Calculated properties

Within DFT-r2SCAN, the (0001) surface plane of lanthanum aluminum oxide LaAl$_{12}$O$_{19}$ (P6$_3$mc) (top layer LaO$_3$, then Al) is found to have a work function Φ of 2.45 eV.
Within r²SCAN with HSE06 band edges, interstitial Mg in anatase TiO2 (I41/amd) (remark: further charges may be stable) is found to have a (2+/+) thermodynamic transition level below the conduction band edge of 0.02 eV and a (+/0) thermodynamic transition level below the conduction band edge of 0.00 eV.
Within r²SCAN with HSE06 band edges, Fe on Er's site in NaErS2 (R-3m) is found to have a number of unpaired electrons outside 4f shells in charge state +2 of 3, a number of unpaired electrons outside 4f shells in charge state +1 of 4, a number of unpaired electrons outside 4f shells in charge state 0 of 5 and a number of unpaired electrons outside 4f shells in charge state -1 of 4.
Within r²SCAN+rVV10 with HSE06 band edges, a lithium-on-mercury substitution (Li$_{\mathrm{Hg}}$) in CuHgSeBr (Pmma) (Wyckoff position 2f (0.25, 0.5, 0.72), chemical potentials set by the host's decomposition products) (remark: further charges may be stable) is found to have a formation energy at the VBM for charge state -1 of 1.70 eV.